First-principles data

Ca2CoPtO6 (P-1)
functional: r2SCAN+U
density of states at the Fermi energy including spin-orbit interaction: 0.50 per eV per atom